First-principles data

Fe2 Ga1 Mn1 in No. 139, (001) biaxial strain, ε = +1.5% by MACE-MPA-0 (machine-learned potential) -> energy relative to the unstrained cell 1.369 meV/atom, mean in-plane stress, positive in tension 1.325 GPa
Al1 Ga1 N2 in No. 156, -2% [1-100] uniaxial strain by PET-MAD-S 1.6 (machine-learned potential) -> energy relative to the unstrained cell 4.444 meV/atom, uniaxial stress, positive in tension -6.372 GPa
WSe3 (tungsten triselenide) in No. 113, (001) biaxial strain, ε = +1.6% by PBE+D3(BJ) -> energy relative to the unstrained cell 0.826 meV/atom, mean in-plane stress, positive in tension 0.279 GPa
Al1 Ga1 N5 Sc1 Y2 in No. 8, +1.5% [100] uniaxial strain by GGA-PBEsol -> energy relative to the unstrained cell 2.086 meV/atom, uniaxial stress, positive in tension 3.983 GPa
PdTe2, sheet, -1% biaxial strain in its plane by MACE-MPA-0 (machine-learned potential) -> energy relative to the unstrained cell 1.526 meV/atom, mean in-plane stress, positive in tension -0.383 N/m
Al2 As1 Sb1 in No. 160, +2% strain along [11-20], no Poisson relaxation by r²SCAN -> energy relative to the unstrained cell 3.722 meV/atom, uniaxial stress, positive in tension 2.255 GPa
Ba2ZrTiO6 in P4/mmm, -1% biaxial strain in the (110) plane by GGA-PBEsol -> energy relative to the unstrained cell 3.396 meV/atom, mean in-plane stress, positive in tension -3.789 GPa
PtNiCu2Al4 in Pmm2, +2.25% shear strain between [001] and [010] by PET-OMat-S (machine-learned potential) -> energy relative to the unstrained cell 0.522 meV/atom, shear stress 0.576 GPa
Cl6 Cs1 K1 Sn1 in No. 216, -2.4% strain along [001], no Poisson relaxation by rev-vdW-DF2 -> energy relative to the unstrained cell 1.288 meV/atom, uniaxial stress, positive in tension -0.600 GPa
Nb3 O8 Ta1 in No. 21, (100) biaxial strain, ε = +1% by GGA-PBEsol -> energy relative to the unstrained cell 1.641 meV/atom, mean in-plane stress, positive in tension 2.505 GPa
Al1 In1 Na2 O12 Si4 in No. 5, (001) biaxial strain, ε = +2.4% by PET-MAD-S 1.6 (machine-learned potential) -> energy relative to the unstrained cell 8.035 meV/atom, mean in-plane stress, positive in tension 4.562 GPa
Zn2SSe in P3m1, +3% biaxial strain in the (11-20) plane, other dimensions held by r²SCAN (remark: doubtful) -> energy relative to the unstrained cell 18.10 meV/atom
w-boron nitride in No. 186, (0001) plane strained biaxially by +1.5%, remaining dimensions unchanged by PBE+D3(BJ) -> energy relative to the unstrained cell 8.113 meV/atom, mean in-plane stress, positive in tension 15.19 GPa
cubic perovskite CsCdF3 in Pm-3m, -1% uniaxial strain along [110] by GGA-PBE -> energy relative to the unstrained cell 0.351 meV/atom, uniaxial stress, positive in tension -0.602 GPa
Zn2PBr, sheet, +0.75% uniaxial strain along a shortest lattice vector by GGA-PBEsol -> energy relative to the unstrained cell 0.267 meV/atom, uniaxial stress, positive in tension 0.405 N/m
β-copper aluminum oxide, (010) plane strained biaxially by +3%, remaining dimensions unchanged by GGA-PBEsol -> energy relative to the unstrained cell 14.01 meV/atom, mean in-plane stress, positive in tension 6.865 GPa
Ge4 Si3 Sn1 in No. 38, (010) biaxial strain, ε = +1.2% by MACE-MPA-0 (machine-learned potential) -> energy relative to the unstrained cell 2.462 meV/atom, mean in-plane stress, positive in tension 1.379 GPa
wurtzite GaAs in P63mc, -1.5% biaxial strain in the (0001) plane by GFN1-xTB (tight binding) -> energy relative to the unstrained cell 4.290 meV/atom, mean in-plane stress, positive in tension -1.990 GPa
MnFe2Ni9 in P-3m1, +4.5% biaxial strain in the (0001) plane by MEAM (force field) -> energy relative to the unstrained cell 40.54 meV/atom, mean in-plane stress, positive in tension 11.48 GPa
Ag5 Cu1 Sn2 in No. 25, (001) biaxial strain, ε = +3% by MACE-MPA-0 (machine-learned potential) -> energy relative to the unstrained cell 7.302 meV/atom, mean in-plane stress, positive in tension 2.005 GPa
Mo1 Si6 W2 in No. 21, (001) biaxial strain, ε = +2% by RPBE -> energy relative to the unstrained cell 12.77 meV/atom, mean in-plane stress, positive in tension 7.202 GPa
Mo2 S1 Se3, nanosheet, uniaxial strain of +2% in the sheet plane, transverse to the shortest primitive vector, no Poisson relaxation by Stillinger-Weber (force field) -> energy relative to the unstrained cell 3.953 meV/atom, uniaxial stress, positive in tension 2.027 N/m
GeSSe, sheet, +2% biaxial strain in its plane by WC (remark: doubtful: it includes the strain energy of another functional's geometry) -> energy relative to the unstrained cell 12.78 meV/atom
Cd1 S3 Sn1 in No. 155, strained +4.5% in shear between [0001] and [11-20] by SevenNet-0 (machine-learned potential) -> energy relative to the unstrained cell 1.888 meV/atom, shear stress 0.603 GPa